amorphous mixed oxide of indium, gallium and zinc in the atomic proportions 4:2:3, O atom (bonded to 3 In; 2.91 Å from the defect) at interstitial H (charge -1; as H on metal; nearest metals Zn at 1.8 Å, In at 1.9 Å, Zn at 3.0 Å, Zn at 3.1 Å and In at 3.2 Å) by HSE06 on r²SCAN geometries (remark: such values missed their lab check; a learned potential made the glass; usually not the lowest form at this charge) => ¹⁷O C_Q 4.02 MHz